Simulation summary

Calculations on Zr₄Ir₄Fe₃Co in P2/m, #10 with r2SCAN yield an average bond length from Co to its 6 closest atoms of 2.530 angstrom and an average bond length from Fe to its 6 closest atoms of 2.518 angstrom.
Calculations on Nb₄Co₅Ni₃ in Pm, #6 with PBEsol yield an average bond length from Co to its 6 closest atoms of 2.356 angstrom and an average bond length from Ni to its 6 closest atoms of 2.355 angstrom.
Calculations on CoIrAl2O8 in Immm with r2SCAN yield an average bond length from Co to its 6 closest atoms of 1.860 angstrom.
With r2SCAN, we obtain for LaCoIr in Imma an average bond length from Co to its 6 closest atoms of 2.624 angstrom.